Task: estimate the PBEsol result for a neutral Ga vacancy defect (v_Ga) (site 7 of 8) in Ga4N3As [Pm, no. 6] (32-atom cell, chemical potentials of the pure elements).
Answer: formation energy 1.32 eV

Task: estimate the HSE06 result for a neutral Se vacancy defect (v_Se) (next to 2 As) in BaAs2Te2Se6 [P-1, no. 2] (33-atom cell, chemical potentials of the pure elements) (remark: doubtful: it includes the strain energy of another functional's geometry).
Answer: formation energy 1.05 eV